Simulation summary

MVS run on Ir-Cu-Al compound IrCuAl₂ (Cmme, No. 67), Pb_{Ir} center, with 25% lead finished: DOS near E_F (about ±0.4 eV) = 0.241 states/eV per atom
WC run on BaAgO₂ (barium silver oxide) (P4/mmm, No. 123) finished: DOS near E_F (about ±0.4 eV) = 0.294 states/eV per atom
r2SCAN+D3(BJ) run on As₈Te₃ (C2/m, No. 12), neutral V_{As} center (site 3 of 4), 33-atom simulation cell finished: DOS near E_F (about ±0.4 eV) = 0.319 states/eV per atom
BEEF-vdW run on NiZr₂GeSi (C2/m, No. 12) finished: DOS near E_F (about ±0.4 eV) = 0.551 states/eV per atom